crystal & symmetry & theory & result \\
\hline
Ca$_{2}$MoO$_{4}$ & Fd$\bar{3}$m & r2SCAN & crystal density 4.06 g/cm^3; decomposition energy (negative if stable) 222 meV per atom; cohesive energy (E$_{coh}$) 5.62 eV/atom \\
TiNbN$_{2}$ & R$\bar{3}$m & r2SCAN & crystal density 6.94 g/cm^3; decomposition energy (negative if stable) 99 meV per atom; cohesive energy (E$_{coh}$) 6.71 eV/atom; DOS(E$_{F}$) 0.41 per eV per atom \\
K$_{4}$InTi$_{4}$SbTe$_{8}$ & P3m1 & PBEsol & crystal density 5.00 g/cm^3; DOS(E$_{F}$) 0.28 per eV per atom \\
Cu$_{2}$VO$_{3}$ & C2/m & r2SCAN+U & crystal density 5.61 g/cm^3; decomposition energy (negative if stable) 39 meV per atom; DOS(E$_{F}$) 0.23 per eV per atom \\